Simulation summary

compound  case  functional  remark  solution energy of lanthanum for host + hexagonal La2O3 + HF → La-doped host + monoclinic HfO2 + H2O [eV per La]
m-Hf0.5Zr0.5O2 (001) slab in vacuum (P21/c, 6 cation layers)  Hf and Zr in alternate planes, 2×1 cell, bare, doped with 1 La for Hf and 1 F for O per 53 Å² cell, dopants in the middle layers  one-shot HSE06 on r2SCAN+rVV10 orbitals and geometries  not checked against measurements  -0.408